DFT results

PBEsol at r2SCAN's lattice run on diamond cubic Si (space group Fd-3m), B on Si's site next to interstitial H, charge 0, C3v symmetry finished: bond length H-B (at the defect, 64-site cell, one k-point) = 1.323 Å
DFT-r2SCAN run on BN (space group F-43m), interstitial H, charge -1, C3v symmetry finished: bond length H-B (at the defect) = 1.182 Å, net spin moment = 0 μB
DFT-r2SCAN run on 4H-SiC, boron–hydrogen defect pair (B_C–H_i), 4H structure, net charge 0, Cs-symmetric geometry finished: bond length H-B (at the defect) = 1.184 Å, net spin moment = 0 μB
DFT-r2SCAN run on zincblende Si0.5Ge0.5, boron–hydrogen defect pair (B_Ge–H_i), chemically ordered alloy, defect charge 0, point group C_3v finished: bond length H-B (at the defect, 64-site cell, one k-point) = 1.351 Å, net spin moment = 0 μB